rhombohedral Sb2Te3 (space group R-3m), Re on Sb's site
functional: HSE06
distance from the Re atom to its nearest neighbour, Te (charge +1): 2.74 Å
displacement of the Re atom from the lattice site (charge +1): 0.28 Å
distance from the Re atom to its nearest neighbour, Te (charge 0): 2.70 Å
displacement of the Re atom from the lattice site (charge 0): 0.24 Å
distance from the Re atom to its nearest neighbour, Te (charge -1): 2.68 Å
displacement of the Re atom from the lattice site (charge -1): 0.22 Å